MoSe2 (2H polytype, P63/mmc) containing 3.2×10²⁰ Br atoms per cm³ on 1% of its Se lattice sites (bulk layered crystal, periodic array of neutral dopants, at the undoped r2SCAN+rVV10 lattice, site symmetry 3m) was studied in r2SCAN+rVV10 (remark: not checked against measurements), where its mean nearest-neighbor distance of Br equals 2.617 Å, its displacement of Br from the lattice site equals 0.10 Å, its magnetic moment per dopant equals 0.37 μB and its mean nearest-neighbor distance of the replaced atom in the undoped host equals 2.530 Å. Within optB88-vdW//rev-vdW-DF2, HCOO on O-precovered Ru(10-15) (8.9 O/nm²) (1.35 nm² cell) (remark: the same calculation in rev-vdW-DF2 missed its lab check on clean surfaces; the search may have missed a lower arrangement of the layer) is found to have a formation energy (against H2O(g), CH4(g) and H2(g)) of 0.80 eV and a change in adsorption energy from the clean surface (positive if weaker) of 0.89 eV. Within r2SCAN with HSE06 band edges, a Pd-for-Al substitution in Al7InN8 (Cm, #8) (an ordered alloy, on the 2a site with 4 N neighbours at a mean 1.91 Å) is found to have a zero phonon line (hole capture at charge -1) of 2.40 eV, a relaxation energy (hole capture at charge -1) of 0.46 eV, a mean phonon energy (hole capture at charge -1) of 72 meV, a lower bound on the Huang Rhys factor (hole capture at charge -1) of 6.5, a classical barrier to nonradiative capture (hole capture at charge -1) of 2.02 eV and an emission width at 300 K (hole capture at charge -1) of 0.46 eV. A Zn atom (bonded to 4 O; to 5 O without the defect; 2.34 Å from the defect) at an O vacancy holding one H (charge +1; as H on metal; the missing O was bonded to 2 In and 2 Zn; nearest metals Zn at 2.0 Å, In at 2.2 Å, Zn at 2.3 Å, In at 2.4 Å and In at 2.8 Å) in amorphous In-Zn oxide (In:Zn = 1:5) was studied in r2SCAN (remark: such values missed their lab check; a learned potential made the glass), where its quadrupole coupling C_Q of ⁶⁷Zn equals 15.9 MHz and its field-gradient asymmetry η equals 0.27.